Calculated properties

B3LYP-D4/C-PCM predicts that the first intermediate in the aqueous cleavage of the Si-N bond of Si(OSiH3)2(OH)-NHSiH3 (a cluster model of silicon oxynitride) by water (helped by H3PO4) (3 further explicit waters, etchant at 1 mol/L, associative path; at this point: adduct) has a silicon–nitrogen separation along the bond to the leaving group of 1.975 Å.
B3LYP-D4/C-PCM predicts that the first transition state of the Si-N bond-breaking wet-etch reaction between aqueous HF and Si(NH₂)₃-NHSiF₃ (SiN_x cluster model) (3 further explicit waters, etchant at 1 mol/L, associative path; at this point: Si-F forms) has a silicon–nitrogen separation along the bond to the leaving group of 1.749 Å, an imaginary-mode frequency νi (magnitude) of 110 cm⁻¹, an incipient Si–F bond length of 2.518 Å and an angle between the forming bond and the leaving-group bond of 174 °.
B3LYP-D4/C-PCM predicts that the intermediate in the aqueous cleavage of the Si-N bond of Si(OH)3-NHSi(CH3)3 (a cluster model of SiCN) by water (3 further explicit waters, in pure water, associative path; at this point: adduct) has a silicon–nitrogen separation along the bond to the leaving group of 1.981 Å.
B3LYP-D4/C-PCM predicts that the third intermediate in the aqueous cleavage of the Si-N bond of Si(NH2)2(OH)-NHSiH3 (a cluster model of silicon nitride) by acetic acid (3 further explicit waters, etchant at 1 mol/L, associative path; at this point: adduct) has a silicon–nitrogen separation along the bond to the leaving group of 1.732 Å.